Ni₆AlGe (nickel aluminum germanide) (P4/mmm), double counting: following, bands: r2scan, kelvin: 600 | r2SCAN+DMFT at 600 K, paramagnetic | DMFT spectral gap in the paramagnetic state 0.0 eV
CrFe₃As₄ (chromium iron arsenide) (Pm) | r2SCAN+DMFT at 600 K with a fixed double counting, paramagnetic | DMFT spectral gap in the paramagnetic state 0.0 eV | instantaneous local moment from dynamical mean-field theory 2.826 μ_B | local magnetic moment at long times in dynamical mean-field theory 2.27 μ_B
LaTi2Ir2 (I4/mmm) | PBEsol+DMFT at 600 K with a fixed double counting, paramagnetic | DMFT spectral gap in the paramagnetic state 0.0 eV | mass enhancement m*/m from DFT+DMFT 1.09 | DMFT Sommerfeld coefficient C_el/T per formula unit 13.4 mJ/(mol K²) | instantaneous local moment from dynamical mean-field theory 1.578 μ_B | local magnetic moment at long times in dynamical mean-field theory 0.12 μ_B
Zr₂Mn₄P₃ (zirconium manganese phosphide) (Amm2), double counting: fixed, bands: r2scan, kelvin: 600 | r2SCAN+DMFT at 600 K with a fixed double counting, paramagnetic | DMFT spectral gap in the paramagnetic state 0.0 eV | local magnetic moment at long times in dynamical mean-field theory 3.24 μ_B | largest instantaneous local magnetic moment along one axis from DMFT 3.46 μ_B